Simulation summary

crystal & space group & case & functional & result \\
\hline
Ca5 Ga3 & I4/mcm & - & r²SCAN & mean phonon frequency ⟨ω⟩ for Ca atoms 137 cm^-1; mean phonon frequency ⟨ω⟩ for Ga atoms 109 cm^-1 \\
manganese(II) metasilicate & Pbcn & at 300 K & r2SCAN+U & lattice thermal conductivity κL in the a direction 1.4 W/m-K; b-direction phonon thermal conductivity kph 1.2 W/m-K; κL along c 4.2 W/m-K \\